Computed values

Within r2SCAN, Sc5MgIn4 [Pmmm] is found to have a mean Bader charge (Sc) of 1.20 e and a mean Bader charge (In) of -1.45 e.
the V-Cr-Rh-Pt compound VCrRhPt [I-4m2, No. 119] was studied in r2SCAN, where its mean Bader charge (V) equals 1.16 e, its mean Bader charge (Cr) equals 0.83 e, its mean Bader charge (Rh) equals -0.73 e and its mean Bader charge (Pt) equals -1.26 e.
Within r2SCAN, the Nb-Mo-Ru compound Nb<sub>6</sub>Mo<sub>3</sub>Ru [P2<sub>1</sub>/m, No. 11] is found to have a mean Bader charge (Nb) of 0.52 e, a mean Bader charge (Mo) of -0.61 e and a mean Bader charge (Ru) of -1.33 e.
Tl<sub>2</sub>BiSbS<sub>4</sub> [Imma, No. 74] was studied in r2SCAN+rVV10, where its mean Bader charge (Tl) equals 0.60 e, its mean Bader charge (Bi) equals 1.32 e, its mean Bader charge (Sb) equals 1.24 e and its mean Bader charge (S) equals -0.94 e.
SrRhGe2Si [I4mm] was studied in r2SCAN, where its mean Bader charge (Sr) equals 1.38 e, its mean Bader charge (Rh) equals -0.99 e, its mean Bader charge (Ge) equals -0.13 e and its mean Bader charge (Si) equals -0.13 e.
Within r2SCAN+rVV10, C<sub>9</sub>H<sub>4</sub>ClErN<sub>2</sub>O<sub>8</sub> [P-1, No. 2] is found to have a mean Bader charge (Er) of 2.33 e, a mean Bader charge (C) of 0.60 e, a mean Bader charge (O) of -1.17 e, a mean Bader charge (N) of -1.28 e, a mean Bader charge (H) of 0.21 e and a mean Bader charge (Cl) of 3.39 e.
the Er-Ni-Sn compound ErNiSn [Pnma, No. 62] was studied in r2SCAN, where its mean Bader charge (Er) equals 1.55 e, its mean Bader charge (Ni) equals -0.86 e and its mean Bader charge (Sn) equals -0.69 e.
thallium copper scandium fluoride (TlCuScF<sub>6</sub>) [C2, No. 5] was studied in r2SCAN+U, where its mean Bader charge (Tl) equals 0.93 e, its mean Bader charge (Cu) equals 1.44 e, its mean Bader charge (Sc) equals 2.24 e and its mean Bader charge (F) equals -0.77 e.